Simulation summary

Q: What does rev-vdW-DF2 give for the band of the skeletal bend at CH bonded to two C and three Mo (the 5th highest in wavenumber of 5 such; one mode per cell) at the reacting site after the step Pt(MeCp)Me3 → Pt(MeCp)Me2* + Me* on uncovered (110) face of molybdenum (supercell cross-section 1.1 nm²) (remark: not checked against measurements; other bonds also changed, which the equation doesn't show; the product may have lower forms)?
A: The surface-normal component of the infrared intensity per cell is 0.0 km/mol.

Task: estimate the PBEsol result for the band of the bend of OH bonded to Si (mixed with the Si-O stretch of OH bonded to Si; motion of the slab's own bonds; the lower in wavenumber of 2 such; 2 modes per cell) at the reacting site after the step O-SiMe3* + AlCl3 → O-AlCl2* + SiMe3Cl (earlier: SiMe3(NMe2) binds at O-H and loses NMe2 as HNMe2) on α-cristobalite SiO2(101) with 4.9 single silanols per nm² (1.6 nm² cell) (remark: such values missed their lab check in r2SCAN+rVV10; the product may have lower forms).
Answer: intensity-weighted harmonic frequency ΣI_iω_i/ΣI_i 866 1/cm

Q: What does HSE06 on r2SCAN+rVV10 geometries give for polar orthorhombic (Pca21) Hf0.75Zr0.25O2 with Ca on 6.25% of the cation sites and compensating vacancies on 3.12% of the O sites (stress-free, one quasi-random Hf23Zr7Ca2O62 cell, uniform polarization reversal with the polar and spacer layers swapping roles)?
A: The calculated band gap (at the transition state) is 5.25 eV.

Task: estimate the r2SCAN ΔSCF on r2SCAN+rVV10 geometries result for a Hf atom (in Cl3Hf; bonded to 3 Cl, and to 2 O of the surface) of reacted HfCl4 (split into Cl3Hf (on O and W) and Cl (on W)) on W(110), with half a layer of O in threefold hollows (2×1) (coverage 0.88 per nm²) (remark: its lab check passed, but had no case like this; its calibration, in a metal, may not carry over; other products may be lower; less sure for a transition metal in a compound).
Answer: Hf 4f7/2 core-level binding energy (CLBE, Fermi-level reference, aligned to one measured peak) 16.56 eV

Task: estimate the rev-vdW-DF2 result for a heterobilayer of SnSSe over ZrSe2, stacked AbC CaB, with atomic planes Se, Sn, S from the bottom up in the upper layer (anion positions in capital letters, lowest plane first, strained to remove the lattice mismatch) (remark: not checked against measurements).
Answer: potential step (top vacuum minus bottom vacuum) -199.4 mV

Q: What does RPBE give for a lone Bi ad-atom on Ta(110) (remark: the same calculation in r2SCAN+rVV10 missed its lab check on barriers)?
A: The hopping diffusion barrier E_hop along the lowest-barrier direction is 0.342 eV.

Q: What does r2SCAN molecular dynamics give for the recoil ejection of O from the surface of (100) surface of TiN, initially bare, with 22.4 oxygen atoms added per square nanometer (single recoil event of 9.905 eV, outermost O knocked outward at 0° to the surface normal, 2 O-Ti bonds to the substrate, 0.71 nm² supercell at 0 K)?
A: The outward z-displacement of O at time 5.1 fs is 0.54 Å, the outward z-displacement of O at time 11.27 fs is 1.06 Å, the outward z-displacement of O at time 18.16 fs is 1.50 Å, the outward z-displacement of O at time 28.89 fs is 2.03 Å, the outward z-displacement of O at time 42.97 fs is 2.56 Å and the outward z-displacement of O at time 59.72 fs is 3.06 Å.

Task: estimate the r2SCAN+rVV10 result for a bilayer of GaSe-type GaInS2 (S-Ga-In-S from the bottom) on GaSe with its upper layer shifted 1/6 of the cell's long diagonal from AbbA AbbA stacking (sites lettered from the bottom, anions in capitals, strained to a common lattice, AbbA BccB is at 1/3) (remark: not checked against measurements).
Answer: ΔE vs. AbbA BccB stacking 45.00 meV per unit cell, perpendicular distance between facing atomic planes of neighbouring layers 3.604 Å and potential step (top vacuum minus bottom vacuum) -374.7 mV